{"compound": "Ba-Cd-In compound BaCdIn", "space_group": "No. 12", "method": "PET-OMat-S (machine-learned potential)", "volume per atom [Å³/atom]": 33.4}
{"compound": "CoC₄N₂H₄Br₂", "space_group": "No. 65", "method": "HISS", "magnetic moment [μB/atom]": 0.08}
{"compound": "cesium molybdenum fluoride (Cs₂MoF₆)", "space_group": "No. 164", "method": "MACE-MPA-0 (machine-learned potential)", "volume per atom [Å³/atom]": 21.0}
{"compound": "V7Ru", "space_group": "I4/mmm", "method": "PBEsol+DMFT", "calculated energy band gap [eV]": 0.00}